{"formula": "Mg₂MnSc₂S₆", "sg": "C2/m, no. 12", "case": "T/K = 300", "xc": "r²SCAN", "cutoff frequency for 50% of the phonon heat transport in 100 nm grains [1/cm]": 78, "cutoff frequency for 90% of the phonon heat transport in 100 nm grains [1/cm]": 286}
{"formula": "Ti₃O", "sg": "P312, no. 149", "case": "T/K = 600", "xc": "r²SCAN", "cutoff frequency for 50% of the phonon heat transport in 100 nm grains [1/cm]": 121, "cutoff frequency for 90% of the phonon heat transport in 100 nm grains [1/cm]": 229}